Simulation summary

According to r2SCAN+U+rVV10, FeTlI3 (Pnma) has a ΔE to next VB (same spin) of 0.00 eV.